Calculations on TaNbSn in Cmcm (element: Sn) with r2SCAN, harmonic yield a one-dimensional root-mean-square displacement of tin at 298 K from r2SCAN of 0.067 Å.
Calculations on Sn4AlCu3Rh8 in Pm-3m (element: Sn) with r2SCAN, harmonic yield a one-dimensional root-mean-square displacement of tin at 298 K from r2SCAN of 0.066 Å.